First-principles data

Within DFT-PBEsol, the band of the bend of OH bonded to Si (mixed with the Si-O stretch of OH bonded to Si; 2 modes per cell) at the reacting site before the step O-SiMe3* + InMe3 → O-InMe2* + SiMe4 (earlier: SiMe3(NMe2) binds at O-H and loses NMe2 as HNMe2) on α-cristobalite SiO2(101) with a single-silanol density of 4.9 nm⁻² (1.6 nm² cell) (remark: not checked against measurements; rough, from few k-points) is found to have an infrared intensity (per cell, summed over both in-plane directions) of 160 km/mol.